DFT results

4H-silicon carbide, sulfur on the silicon site, 4H polytype, charge -1, spin 1/2, on the quasi-cubic site of Si, about Cs symmetry, nucleus: C with 1 S at 1.87 Å and 3 Si at 1.88 Å, 3.27 Å from the atom with the most spin by DD-PBE0 on HSE06 geometries → Voronoi atomic spin population ρ 0.127 electrons
monoclinic HfO2 [P21/c], Ba on Hf's site next to a vacancy of O, charge -3, spin 1/2, on the O site with 3 Hf at a mean 2.08 Å, about C1 symmetry, nucleus: Hf with 7 O at 2.11 to 2.24 Å, 3.23 Å from the atom with the most spin by DD-PBE0 on HSE06 geometries → Voronoi atomic spin population ρ 0.116 electrons